MnFe2ZnN (#123) by r²SCAN → lowest optical phonon at the zone centre (negative if imaginary) 146.5 cm⁻¹
AlB2-type ZrB2 (P6/mmm), +2.25% shear strain between [11-20] and [1-100] by HSE12+SOC → lowest optical phonon at the zone centre (negative if imaginary) 465.5 cm⁻¹
TaCuZn2 (#99) by HSE06 → lowest optical phonon at the zone centre (negative if imaginary) 109.1 cm⁻¹
InAl2GaAsBi3 (#6), under 1 GPa pressure by PET-MAD-S 1.6 (machine-learned potential) → lowest optical phonon at the zone centre (negative if imaginary) 25.73 cm⁻¹
tetragonal YC2, +2% biaxial strain parallel to (001) by HISS → lowest optical phonon at the zone centre (negative if imaginary) 303.6 cm⁻¹
Al2ZrO5 (#63), +0.5% biaxial strain parallel to (001) by r²SCAN → lowest optical phonon at the zone centre (negative if imaginary) -36.54 cm⁻¹, mean electronic relative permittivity 3.443, long-wavelength refractive index (mean over directions) 1.856
In2GaAl2As5 (#119) by r²SCAN → lowest optical phonon at the zone centre (negative if imaginary) 49.77 cm⁻¹, mean lattice thermal conductivity at 300 K 18.38 W/(m K), lattice thermal conductivity across the c axis at 300 K 21.94 W/(m K), mean lattice thermal conductivity at 300 K with a single isotope of each element 18.44 W/(m K)
CaMnSn (P4/nmm) by PBEsol (remark: not the ground state) → lowest optical phonon at the zone centre (negative if imaginary) 66.28 cm⁻¹
Cu2SiS2Te (Imm2), at 16 GPa by r²SCAN → lowest optical phonon at the zone centre (negative if imaginary) 49.69 cm⁻¹
Pt3AuAl8 (#221) by HSE06 → lowest optical phonon at the zone centre (negative if imaginary) 99.69 cm⁻¹
LuNbO4 (#63) by PBEsol → lowest optical phonon at the zone centre (negative if imaginary) 82.56 cm⁻¹, mean electronic relative permittivity 3.816, long-wavelength refractive index (mean over directions) 1.953
GaB3Sb3As (#25) by PBEsol → lowest optical phonon at the zone centre (negative if imaginary) 81.37 cm⁻¹